Simulation summary

CaZrO3 in its perovskite form ((001) film at +1% biaxial strain, space group P21/m) was studied in r²SCAN+rVV10 (remark: not checked against measurements), where its average Ca bond length equals 2.452 angstrom, its min. Ca bond length equals 2.330 angstrom, its Ca effective coordination number equals 6.3, its maximum atomic displacement of Ca relative to its ideal position equals 0.31 angstrom, its average Zr bond length equals 2.105 angstrom and its min. Zr bond length equals 2.084 angstrom.
Within r²SCAN+rVV10, perovskite CaTiO3 with 2 substitutional N_O and 1 V_O in 8 formula units (lowest arrangement found, stress-free, space group P1) (remark: not checked against measurements) is found to have an average Ca bond length of 2.478 angstrom, a min. Ca bond length of 2.268 angstrom, a Ca effective coordination number of 7.4, a maximum atomic displacement of Ca relative to its ideal position of 0.28 angstrom, an average Ti bond length of 1.942 angstrom and a min. Ti bond length of 1.779 angstrom.
Within r²SCAN+rVV10, CaHfO3 in its perovskite form ((111) film at -2% biaxial strain, space group P21/c) (remark: not checked against measurements) is found to have an average Ca bond length of 2.420 angstrom, a min. Ca bond length of 2.292 angstrom, a Ca effective coordination number of 6.4, a maximum atomic displacement of Ca relative to its ideal position of 0.31 angstrom, an average Hf bond length of 2.070 angstrom and a min. Hf bond length of 2.059 angstrom.
Within r²SCAN+rVV10, perovskite CaTiO3 with 1 La for Ca and 1 Al for Ti in 8 formula units (one quasi-random cell, stress-free, space group P1) (remark: not checked against measurements) is found to have an average Ca bond length of 2.487 angstrom, a min. Ca bond length of 2.323 angstrom, a Ca effective coordination number of 7.9, a maximum atomic displacement of Ca relative to its ideal position of 0.27 angstrom, an average La bond length of 2.555 angstrom and a min. La bond length of 2.387 angstrom.